Simulation summary

formation of gas-phase Pt2(CO)2Cl4 from crystalline Pt2(CO)2Cl4, molecular crystal, SG P42/m, 2 f.u./primitive cell / rev-vdW-DF2 (remark: this method missed its lab check on differences between like compounds) / change in zero-point energy on sublimation -2.3 kJ/mol
solid Au(C12H27P)(C6H9) (C12H27P has SMILES CC(C)(C)P(C(C)(C)C)C(C)(C)C, C6H9 has SMILES [C-]#CC(C)(C)C), molecular crystal, space group No. 33, 4 formula units per primitive cell / rev-vdW-DF2 (remark: this method missed its lab check on differences between like compounds) / change in zero-point energy on sublimation -1.7 kJ/mol